DFT results

At the optB88-vdW level, ZrPtS4 (C2/m, #12) shows a computed Eg (direct) of 0.665 eV.
According to DFT (r2SCAN), MgZrS3 (P1, #1) has a conduction-band effective mass of 0.64 mₑ.
At the PET-OMat-S (machine-learned potential) level, LaSb2 (Cmce, #64) (under biaxial strain of +2.4% in the (001) plane, other dimensions fixed) shows a strain energy of 14.94 meV per atom and an average in-plane stress (tensile positive) of 2.995 GPa.
According to DFT (r2SCAN), TaNbO5 (Cm, #8) (under biaxial strain of -2.25% in the (001) plane, other dimensions fixed) has a directionally averaged hole effective mass (harmonic mean) of 1.299 mₑ and an average in-plane stress (tensile positive) of -7.353 GPa.
At the PET-MAD-S 1.6 (machine-learned potential) level, TiNbCN (R3m, #160) shows a ΔEf of -1.26 eV per atom.
According to PET-OMAD-S (machine-learned potential), Y2ScNbO7 (Cm, #8) (under biaxial strain of +1.2% in the (010) plane) has a volume per atom of 15.7 A^3/atom.
According to revPBE, ZnSiBi2 (R3m, #160) (remark: doubtful: it includes the strain energy of another functional's geometry) has a ΔEf of 0.23 eV per atom.
According to PET-MAD-S 1.6 (machine-learned potential), BaBiO2Cl (Cmcm, #63) (lattice fixed to that of PbBiO2Cl) has a bulk modulus B0 of 72 GPa.